First-principles data

intermetallic CaLaCo₄ (R3m) by r²SCAN+SOC → m_orb(La) for M ∥ c -0.013 μB, La orbital magnetic moment (spin quantization axis along a) -0.019 μB
Mo₇W₃ glass by DFT (r2SCAN) (remark: a learned potential made the glass) → E 153.369 GPa
Mn₂Ca₂Si₂C (C2/m) by DFT (r2SCAN) → AFM–PM transition temperature T_N 656 K, maximum magnon velocity 54 km s⁻¹
Sr2VN3 (C2/c) by r²SCAN+SOC → 900 K undoped thermopower along the axis of second-highest σ 134 μV/K